Calculated properties

At the rev-vdW-DF2 level, ordered Mg0.5Cd0.5O (No. 166) (biaxially strained by -1% in the (0001) plane) shows a volume of 11.2 Å³ per atom.